Simulation summary

* shorted MIM structure with TiN(001) plates and a (001)-oriented P4mm PbTiO$_{3}$ insulator, 17 cation planes thick, ending in PbO, rock-salt TiN strained to fit the film, abrupt single-domain model: r²SCAN+rVV10 (remark: not checked against measurements; the electrode is strained by up to 8.1%) out-of-plane strain at the film center relative to bulk with the same in-plane lattice parameters 0.1 %
* gas-phase reaction Hf(N(CH3)2)4 + cyclo[CH2SiH2CH2SiH2] → Hf(CH2SiH2CH2SiH2N(CH3)2)(N(CH3)2)3, second reactant: a molecular model of a carbosilane ring of two Si; surface modeled: a low-k organosilicate: ωB97M-V//ωB97X-D3(BJ) (remark: not checked against measurements; the new group bends back onto the metal, which a surface may not allow) molar reaction enthalpy Δ$_{r}$H at T = 298 K -87.8 kJ/mol, free enthalpy of reaction Δ$_{r}$G at 100 °C and 1 bar -8.7 kJ/mol, free enthalpy of reaction Δ$_{r}$G at 200 °C and 1 bar 11.6 kJ/mol, free enthalpy of reaction Δ$_{r}$G at 300 °C and 1 bar 31.6 kJ/mol, free enthalpy of reaction Δ$_{r}$G at 400 °C and 1 bar 51.2 kJ/mol
* gas-phase reaction TaO(OH)3 → TaO(OH)2 + OH: CCSD(T)//PBE0-D3(BJ) (remark: not checked against measurements) bond dissociation enthalpy at 298 K 529.6 kJ/mol
* non-crystalline In–Ga–Zn oxide with [In]:[Ga]:[Zn] = 4:2:3, O atom (bonded to 2 In and 1 Zn; to 2 In and 2 Zn without the defect; 3.93 Å from the defect) at interstitial H (charge -1; as a hydroxyl; nearest metals Zn at 2.3 Å, Zn at 2.3 Å, Zn at 2.5 Å, In at 2.7 Å and In at 3.1 Å): r2SCAN (remark: such values missed their lab check; a learned potential made the glass; it may ionize in a larger cell; metals trap two of the electrons, and in HSE06 such forms are almost never as stable as charge +1) ¹⁷O quadrupole coupling C_Q (eQV_zz/h) 4.96 MHz, quadrupolar asymmetry 0.28
* surface reaction CHCCHCCH_ads → CHCCHCC_ads + H_ads on CoAl(110), Al/Co termination: r²SCAN+rVV10//rev-vdW-DF2 (remark: the same calculation in rev-vdW-DF2 missed its lab check; the slab's lower magnetic state isn't used) energy barrier for the surface reaction from the adsorbed initial state 0.86 eV
* beta-Si3N4 (P63/m), Ti on Si's site next to interstitial H, charge 0, spin 1/2, about Cs symmetry, nucleus: Si with 4 N at 1.67 to 1.75 Å, 3.02 Å from the atom with the most spin, mean of 2 alike: HSE06 (remark: the isotropic part lacks core polarization) smallest-magnitude principal value of the ²⁹Si hyperfine tensor -12.8 MHz, ²⁹Si hyperfine parameter A$_{2}$ (principal values ordered by magnitude) -13.3 MHz, largest-magnitude principal value of the ²⁹Si hyperfine tensor -16.8 MHz
* elementary step *SiH$_{3}$OC(CH$_{3}$)(CHC(CH$_{3}$)(O)) → *acac + *SiH$_{3}$ over PtSi(011) (Si-terminated, cell with b < a < c), acac: acetylacetonate: r²SCAN+rVV10//rev-vdW-DF2 (remark: not checked against measurements; a lower, chelated state may have been missed) Δ$_{r}$E for separately adsorbed species -0.25 eV
* Ru(CH$_{3}$C(CH)C(CH$_{2}$)CH$_{3}$)(CO)$_{3}$/Ru(0001) adsorption system: rev-vdW-DF2 (remark: this method missed its lab check) reaction energy to form it from solid ruthenium and gaseous CH$_{4}$, H$_{2}$O and H$_{2}$ 7.72 eV
* c-C(CH$_{2}$)CHCHCHCH/Pt(111): optB88-vdW//rev-vdW-DF2 (remark: the same calculation in rev-vdW-DF2 missed its lab check) adsorption energy, with more negative values meaning stronger binding -3.15 eV, formation energy w.r.t. CH$_{4}$(g) + H$_{2}$(g) 4.61 eV
* gaseous Ir(PH3)⁻, triplet, anion of: (phosphine)iridium: B2GP-PLYP-D3(BJ)//ωB97X-D3(BJ) (remark: the singlet is spin-contaminated, so the true gap is probably about twice this; a ground state's spin is unsure) ΔE(triplet → singlet) excluding zero-point energy 0.08 eV
* gaseous CoF(NH2), name: amidofluorocobalt: ωB97M-V//ωB97X-D3(BJ) Co 3d character of the excess-electron orbital in the relaxed anion 52 %, Co 4s character of the excess-electron orbital in the relaxed anion 43 %, RMS radius of the excess-electron orbital in the relaxed anion 1.5 Å
* non-crystalline In–Ga–Zn oxide with [In]:[Ga]:[Zn] = 2:3:1, O atom (bonded to 1 In and 2 Ga; 3.27 Å from the defect) at an O vacancy (charge +2; the missing O was bonded to 1 In and 2 Ga; nearest metals In at 2.1 Å, Ga at 2.3 Å, Ga at 2.5 Å, Ga at 2.6 Å and Ga at 3.5 Å): LAK on r²SCAN geometries (remark: such values missed their lab check; a learned potential made the glass) ¹⁷O quadrupole coupling C_Q (eQV_zz/h) 2.75 MHz
* 4H-carborundum, substitutional titanium impurity at the silicon site, at a cubic (k) Si lattice site, total spin moment 0 μB in the 0 charge state and 1 μB in the -1 charge state: HSE06 + one-dimensional multiphonon theory (remark: such values missed their lab check badly, and real capture can be far faster) σ$_{n}$ (direct multiphonon, 300 K, q = 0) 2.4e-17 cm², σ$_{n}$ (direct multiphonon, 150 K, q = 0) 3.4e-17 cm², σ$_{n}$ (direct multiphonon, 450 K, q = 0) 2e-17 cm², electron capture coefficient C$_{n}$ at 300 K by direct multiphonon capture, initial charge state 0 4.8e-10 cm³/s, apparent activation energy for thermally activated electron capture, from σ$_{n}$(T) near 300 K, capture at charge 0 -0.01 eV
* IGZO (ZnInGaO$_{4}$) (R3m, #160), substitutional phosphorus impurity at the oxygen site, defects of charge -1 on oxygen sites surrounded by 3 Ga and 1 Zn, ordered structural model, phonon scattering by carriers ignored, mean over crystal directions: PBEsol (partly with r²SCAN force constants) + T-matrix and Boltzmann transport (remark: the same calculation in r2SCAN missed its lab check on dopants that give free carriers; the defect's scattering is probably a little low; the real, disordered material conducts heat much less well) defect concentration n$_{d}$ that lowers κ$_{L}$ by 10% at 300 K 1.4e+19 cm^-3, defect concentration n$_{d}$ that lowers κ$_{L}$ by 50% at 300 K 3.5e+20 cm^-3
* isolated neutral Cl–Kr atom pair, lowest-energy electronic solution found, vs. two non-interacting atoms: scalar-relativistic Hartree-Fock (remark: not checked against measurements) interatomic potential at 1.8 Å 7.815 eV, interatomic potential at 2 Å 4.133 eV, interatomic potential at 2.2 Å 2.212 eV, interatomic potential at 2.4 Å 1.197 eV, interatomic potential at 2.6 Å 0.647 eV, interatomic potential at 2.8 Å 0.347 eV
* electron-impact cracking of Ni(C$_{2}$H$_{4}$)(CO)$_{3}$ gas to Ni(CO)$_{3}$⁺ + C$_{2}$H$_{4}$ + 2e⁻: r²SCAN-D4//ωB97X-D3(BJ) (remark: not checked against measurements; the double hybrid and the other functionals disagree) thermodynamic threshold (T = 0 K) 9.54 eV
* zinc-blende GeSi (F$\bar{4}$3m, #216), substitutional cobalt impurity at the silicon site, alloy with ordered site occupancies, energetically preferred defect structure taken separately for each charge: r2SCAN (remark: not checked against measurements) relaxation volume in charge state 0 -4.1 Å3, biaxial strain coefficient of the defect formation energy ((001) plane, tensile positive), lowest value over all orientations, charge state 0 -12 meV/%, (dE_f/dε_∥)_max over orientations, (001) biaxial strain, tension positive, q = 0 107 meV/%, dE_f/dε for uniaxial stress ∥ [110] (ε > 0 in tension, q = 0, min. over orientations) -6 meV/%, dE_f/dε for uniaxial stress ∥ [110] (ε > 0 in tension, q = 0, max. over orientations) 52 meV/%
* the reaction 6 Ir(s) + Si2H6(g) → 2 Ir3Si(s) + 3 H2(g): r²SCAN+rVV10//rev-vdW-DF2 (remark: not checked against measurements) ZPE-uncorrected reaction energy (electronic energies only) -3.64 eV, reaction Gibbs energy at 200 °C with all gaseous species at partial pressures of 1 bar -4.63 eV, reaction Gibbs energy at 300 °C with all gaseous species at partial pressures of 1 bar -4.82 eV, reaction Gibbs energy at 400 °C with all gaseous species at partial pressures of 1 bar -5.00 eV
* SiPh(OMe)3 adsorbed on Si(100)-(2×1), with one Cl on each dimer atom, coverage 0.42 per nm², intact: RPBE-D3//r²SCAN+rVV10 (remark: not checked against measurements) E$_{ad}$ (negative values indicate attraction to the surface) -0.50 eV
* SrF2(111), reaction Sr* + 2 F* + Sn(acac)2(g) → Sr vacancy + SrF(acac)(g) + SnF(acac)(g) at a top Sr atom (originally bonded to 7 F), 1.29 nm² cell: r²SCAN+rVV10 (remark: this method missed its lab check on which materials etch) overall reaction energy per atom removed 6.06 eV
* rhodium aluminide (RhAl) (Pm$\bar{3}$m, #221), freestanding 1.8-nm-thick (111)-oriented thin film, 21 atomic planes, top and bottom surfaces terminated by aluminum: r2SCAN DOS at E$_{F}$ 0.294 states/(eV atom)
* reconstructed hydroxylated (0001) surface of hexagonal La$_{2}$O$_{3}$, carrying OH groups, following adsorption of 3.3 HF per nm², cell area 1.20 nm²: r²SCAN+rVV10 (remark: a rebuilt layer, which a real surface needn't reach) initial mean Bader charge of surface O later bonded to 1 added H -1.38 e, final-state mean Bader charge of surface oxygen bonded to 1 added H -1.35 e, starting mean length of the surviving O–La back bonds at surface O to which 1 added H will be bonded 2.578 Å, average length of the unbroken O–La back bonds after surface modification, for surface O atoms with 1 added H attached 2.641 Å
* wurtzite-type CoO(0001) surface with a bridging OH coverage of 5.7 nm⁻² (model of the native oxide of Co), reaction Ru(tmm)(CO)3 → C7H5O3Ru* + H* (by C-H scission, and then H2O leaves to the gas; Ru(tmm)(CO)3 = tricarbonyl(trimethylenemethane)ruthenium) at a full inhibitor layer of acetylacetone (enol) (bound by Hacac + OH* → C5H7O2* + H2O; 2.8 per nm²), 1.40 nm² supercell, gas pressure 10 Pa: transition-state theory on HSE06-D3(BJ)//r²SCAN+rVV10 (remark: not checked against measurements; with estimated vibrations) lg(k/s⁻¹) for the reaction starting from the adsorbed state, 250 °C -7.0
* C$_{3}$H$_{5}$NO$_{3}$²⁻(aq), singlet; ligand, in any protonation state: L-serinate: B3LYP-D4/C-PCM with 12 explicit outer waters mean count of donated hydrogen bonds to outer-sphere water 0.0, mean number of H-bonds accepted by the solute from the outer waters 8.3